DFT results

With rev-vdW-DF2, we obtain for the dissociation of Al(N(CH$_3$)$_2$)3Cl* into Al(N(CH$_3$)$_2$)2Cl* and N(CH$_3$)$_2$* on Al-terminated Al$_3$Ta(110) (remark: this method missed its lab check; the barrier may be too low, as DFT didn't follow the whole path) a forward barrier E$_a$,fwd, referenced to the adsorbed reactant of 0.30 eV.